Calculated properties

compound, symmetry, case, functional, remark, "formation energy relative to that of off-center Cl on Ti's site, at the 4d Ti site [eV]"
hexagonal pentatitanium trisilicide, "P6₃/mcm, hexagonal", "Cl on Si's site near Si on Ti's site, single substitution at one Ti site, Wyckoff 4d", RPBE, not checked against measurements; probably only metastable against splitting into two defects, -0.85